DFT results

Task: estimate the BEEF-vdW result for Cu3Au-type Pt3Ti (remark: doubtful).
Answer: N(E) within ~0.2 eV of EF 0.500 states/eV per atom

Task: estimate the LDA result for IrCu2Al (F-43m, cubic).
Answer: N(E) within ~0.2 eV of EF 0.357 states/eV per atom and ⟨vF⟩ 7.155 10⁵ m/s

Q: What does optB88-vdW give for MgYCuZn (F-43m, cubic)?
A: The N(E) within ~0.2 eV of EF is 0.535 states/eV per atom and the ⟨vF⟩ is 5.241 10⁵ m/s.

Q: What does LDA give for Ir2TiGa (Fm-3m)?
A: The N(E) within ~0.2 eV of EF is 1.309 states/eV per atom and the ⟨vF⟩ is 1.892 10⁵ m/s.

Q: What does SCAN give for Pb2Si3C4Ge (R3m, rhombohedral) (at 6 GPa)?
A: The N(E) within ~0.2 eV of EF is 0.103 states/eV per atom.

Q: What does optB88-vdW give for SrPt3Sn2 (P6/mmm)?
A: The N(E) within ~0.2 eV of EF is 0.706 states/eV per atom.

Task: estimate the PBEsol result for PtMn3B2 (Fmm2, orthorhombic).
Answer: N(E) within ~0.2 eV of EF 0.944 states/eV per atom, spin polarization near the Fermi level 43.86 % and maximum local spin moment 1.879 μ_B

Q: What does PBEsol give for ZrTi2Ru (P4/mmm)?
A: The N(E) within ~0.2 eV of EF is 0.946 states/eV per atom, the ⟨vF⟩ is 3.407 10⁵ m/s, the GH is 72.06 GPa, the VRH Young's modulus is 185.4 GPa, the C11 is 288.1 GPa and the C12 is 84.07 GPa.

Q: What does r2SCAN+D3(BJ)-ATM+SOC give for LaPtIn3 (I4mm, tetragonal) (+1% biaxial strain in the (001) plane)?
A: The N(E) within ~0.2 eV of EF is 0.462 states/eV per atom, the strain energy Es is 0.307 meV atom⁻¹ and the mean in-plane stress σ∥ (positive = tensile) is 0.141 GPa.

Task: estimate the HSEsol result for CaAu2InS4 (I-42m, tetragonal).
Answer: N(E) within ~0.2 eV of EF 0.121 states/eV per atom

Q: What does PBEsol+SOC give for MnPd5 (P-62m, hexagonal) (remark: not the ground state)?
A: The N(E) within ~0.2 eV of EF is 1.308 states/eV per atom, the maximum local spin moment is 3.861 μ_B and the maximum absolute m_orb over all atomic sites is 0.017 μ_B.

Q: What does r2SCAN give for hcp Cd (P63/mmc) (-2.25% uniaxial strain along [11-20], other dimensions held)?
A: The N(E) within ~0.2 eV of EF is 0.247 states/eV per atom, the direction-averaged Drude plasma frequency is 7.979 eV, the ρ × λ (directional average) is 12.47 10⁻¹⁶ Ω m², the strain energy Es is 3.185 meV atom⁻¹ and the tension-positive uniaxial stress is -2.360 GPa.

Task: estimate the r2SCAN+rVV10 result for SrLuZn2Ga2 (P-3m1, trigonal).
Answer: N(E) within ~0.2 eV of EF 0.370 states/eV per atom

Q: What does LDA give for PtNi3Al4 (Im-3m, cubic)?
A: The N(E) within ~0.2 eV of EF is 0.380 states/eV per atom.

Task: estimate the r2SCAN+SOC result for Ga2B2AsBi3 (C2, monoclinic).
Answer: N(E) within ~0.2 eV of EF 0.029 states/eV per atom

Task: estimate the r2SCAN result for Cr3N (P-6m2, hexagonal) (on the lattice of Co3N).
Answer: N(E) within ~0.2 eV of EF 1.217 states/eV per atom and ⟨vF⟩ 2.175 10⁵ m/s